Calculated properties

Q: What does HSE give for CrB-type TaB (+1.6% biaxial strain parallel to (001), zero out-of-plane strain)?
A: The electronic density of states near the Fermi level (within about 0.2 eV) is 0.196 states/eV per atom, the average electron speed at the Fermi level is 7.027 10⁵ m/s, the strain energy is 12.60 meV atom⁻¹ and the mean in-plane stress (negative in compression) is 10.82 GPa.

Q: What does HSE give for CaIrGe3 (space group I4mm)?
A: The electronic density of states near the Fermi level (within about 0.2 eV) is 0.275 states/eV per atom.

Task: estimate the TM result for Ba2ZrNbO6 (space group Fm-3m).
Answer: electronic density of states near the Fermi level (within about 0.2 eV) 0.220 states/eV per atom

Task: estimate the DFT-LDA result for rhombohedral Au3B2 (space group R-3c).
Answer: electronic density of states near the Fermi level (within about 0.2 eV) 0.262 states/eV per atom

Task: estimate the r2SCAN+SOC result for hexagonal Ti4GaSn (space group P-6m2) (-4.5% biaxial strain parallel to (11-20), zero out-of-plane strain).
Answer: electronic density of states near the Fermi level (within about 0.2 eV) 0.835 states/eV per atom, strain energy 71.80 meV atom⁻¹ and mean in-plane stress (negative in compression) -16.69 GPa

Task: estimate the HSE result for Ti2NP (space group R3m).
Answer: electronic density of states near the Fermi level (within about 0.2 eV) 0.100 states/eV per atom

Q: What does GGA-PBEsol give for monoclinic Pt4Si3Ge (space group Pm) (-1% strain applied along the [001] axis)?
A: The electronic density of states near the Fermi level (within about 0.2 eV) is 0.230 states/eV per atom, the strain energy is 0.856 meV atom⁻¹ and the tension-positive uniaxial stress is -1.795 GPa.

Task: estimate the DFT-LDA result for trigonal HfMo3Ga2C2 (space group P3m1).
Answer: electronic density of states near the Fermi level (within about 0.2 eV) 0.442 states/eV per atom

Task: estimate the r²SCAN result for Y5Ga (space group P4/mmm).
Answer: electronic density of states near the Fermi level (within about 0.2 eV) 1.244 states/eV per atom, directionally averaged bare plasma frequency 2.844 eV, ab-plane unscreened plasma frequency 2.997 eV, directionally averaged resistivity–mean free path product 16.74 10⁻¹⁶ Ω m², (ρλ)_ab 15.55 10⁻¹⁶ Ω m² and bulk resistivity × MFP, c direction 19.75 10⁻¹⁶ Ω m²

Q: What does r2SCAN+rVV10 give for Pb2S3 (space group R-3m) (on the lattice of Sn2S3)?
A: The electronic density of states near the Fermi level (within about 0.2 eV) is 0.469 states/eV per atom.

Task: estimate the HSE result for orthorhombic Ta2WN3 (space group Amm2).
Answer: electronic density of states near the Fermi level (within about 0.2 eV) 0.296 states/eV per atom

Task: estimate the r²SCAN result for AlB2-type VB2 (space group P6/mmm) (-1.5% uniaxial strain along [0001]).
Answer: electronic density of states near the Fermi level (within about 0.2 eV) 0.373 states/eV per atom, average electron speed at the Fermi level 5.210 10⁵ m/s, strain energy 2.632 meV atom⁻¹ and tension-positive uniaxial stress -7.327 GPa

Q: What does optB88-vdW give for Ti4C2PS (space group P-6m2)?
A: The electronic density of states near the Fermi level (within about 0.2 eV) is 0.455 states/eV per atom.

Q: What does LDA (VWN) give for L12 TiCo3 (space group Pm-3m) (-0.75% biaxial strain in the (001) plane)?
A: The electronic density of states near the Fermi level (within about 0.2 eV) is 1.518 states/eV per atom, the average electron speed at the Fermi level is 2.220 10⁵ m/s and the highest spin magnetic moment among all atomic sites is 0.000 μB.

Q: What does BLYP give for orthorhombic YRu2RhB2 (space group Cmmm)?
A: The electronic density of states near the Fermi level (within about 0.2 eV) is 0.574 states/eV per atom.

Task: estimate the OFR2 result for tetragonal RuRhAu2 (space group I-4m2).
Answer: electronic density of states near the Fermi level (within about 0.2 eV) 1.416 states/eV per atom and average electron speed at the Fermi level 2.255 10⁵ m/s

Task: estimate the r²SCAN result for FeCo2PdN (space group P4/mmm) (+1.12% shear strain between [110] and [001]).
Answer: electronic density of states near the Fermi level (within about 0.2 eV) 0.569 states/eV per atom, spin polarization near the Fermi level -75.03 %, highest spin magnetic moment among all atomic sites 2.938 μB, strain energy 0.349 meV atom⁻¹ and shear stress 0.903 GPa

Task: estimate the r2SCAN+SOC result for cubic NaPd2 (space group Fd-3m).
Answer: electronic density of states near the Fermi level (within about 0.2 eV) 0.493 states/eV per atom

Task: estimate the r2SCAN+SOC result for hexagonal Ti6CSb2 (space group P-62m).
Answer: electronic density of states near the Fermi level (within about 0.2 eV) 0.854 states/eV per atom

Task: estimate the r²SCAN result for cubic TaNbAl4 (space group F-43m) (in the unit cell of ZrNbAl4).
Answer: electronic density of states near the Fermi level (within about 0.2 eV) 0.672 states/eV per atom, directionally averaged bare plasma frequency 4.940 eV and directionally averaged resistivity–mean free path product 10.72 10⁻¹⁶ Ω m²

Q: What does r²SCAN give for tetragonal CdCuOS (space group P4/nmm)?
A: The electronic density of states near the Fermi level (within about 0.2 eV) is 0.243 states/eV per atom, the G_VRH is 22.89 GPa, the aggregate Young's modulus Y (VRH) is 61.35 GPa, the C11 is 216.3 GPa, the C12 is 99.80 GPa and the C13 is 22.40 GPa.

Task: estimate the rVV10 result for rhombohedral SnGeIn2S5 (space group R3m).
Answer: electronic density of states near the Fermi level (within about 0.2 eV) 0.215 states/eV per atom, G_VRH 17.07 GPa, aggregate Young's modulus Y (VRH) 44.84 GPa, C11 83.88 GPa, C12 41.57 GPa and C13 25.01 GPa

Task: estimate the rMS-RPBEl result for rhombohedral Ca2Pd3Ag (space group R-3m).
Answer: electronic density of states near the Fermi level (within about 0.2 eV) 0.421 states/eV per atom

Task: estimate the r²SCAN result for trigonal SnHf3CGe3 (space group P3m1).
Answer: electronic density of states near the Fermi level (within about 0.2 eV) 0.146 states/eV per atom

Task: estimate the BEEF-vdW result for cubic Cu2Sb (space group Fm-3m).
Answer: electronic density of states near the Fermi level (within about 0.2 eV) 0.391 states/eV per atom and average electron speed at the Fermi level 8.724 10⁵ m/s

Task: estimate the r2SCAN-L result for hexagonal Ti6SnSb2 (space group P-62m) (remark: doubtful: the average over energy may be far from the value at the Fermi level itself, and can even change the other way).
Answer: electronic density of states near the Fermi level (within about 0.2 eV) 0.680 states/eV per atom

Q: What does DFT-LDA give for L12 PdAu3 (space group Pm-3m) (remark: doubtful)?
A: The electronic density of states near the Fermi level (within about 0.2 eV) is 0.326 states/eV per atom and the average electron speed at the Fermi level is 8.121 10⁵ m/s.

Task: estimate the rev-vdW-DF2 result for Zr2SSeTe2 (space group P3m1).
Answer: electronic density of states near the Fermi level (within about 0.2 eV) 0.248 states/eV per atom, G_VRH 20.31 GPa, aggregate Young's modulus Y (VRH) 50.02 GPa, C11 88.72 GPa, C12 20.02 GPa and C13 11.53 GPa

Q: What does DFT-LDA give for tetragonal Ni2Al (space group I4/mmm)?
A: The electronic density of states near the Fermi level (within about 0.2 eV) is 0.642 states/eV per atom and the average electron speed at the Fermi level is 3.840 10⁵ m/s.

Q: What does HISS give for tetragonal Gd5In (space group P4/mmm) (remark: doubtful: it relaxed to a cell whose proportions differ from the given one's by over 8%)?
A: The electronic density of states near the Fermi level (within about 0.2 eV) is 0.648 states/eV per atom, the spin polarization near the Fermi level is 18.01 % and the highest spin magnetic moment among all atomic sites is 7.912 μB.

Task: estimate the GGA-PBEsol result for cubic ZrFe4Au (space group F-43m).
Answer: electronic density of states near the Fermi level (within about 0.2 eV) 1.041 states/eV per atom, spin polarization near the Fermi level -47.43 % and highest spin magnetic moment among all atomic sites 1.987 μB

Task: estimate the GGA-PBEsol result for tetragonal Ni2CuAl (space group I4/mmm).
Answer: electronic density of states near the Fermi level (within about 0.2 eV) 0.326 states/eV per atom, average electron speed at the Fermi level 6.721 10⁵ m/s, G_VRH 80.29 GPa, aggregate Young's modulus Y (VRH) 210.8 GPa, directionally averaged bare plasma frequency 6.058 eV and ab-plane unscreened plasma frequency 5.043 eV